DFT results

spinel CdAl2S4 (space group Fd-3m) | PW91 | calculated band gap 2.5 eV [expt.: CdAl2S4 (tetragonal, I-4): band gap = 4.2 eV (approximate)]
Pb₃Ge₂Si (space group P3m1, no. 156), under 1 GPa pressure | WC | calculated band gap 0.0 eV